Simulation summary

compound	symmetry	functional	remark	E_mix (ref. K3TeH and Cs3TeH, both Pm-3m) [meV atom⁻¹]
Cs2KTeH	P4/mmm	PBE+D3(BJ)	doubtful: the cell and its end members may not have kept one structure	35.38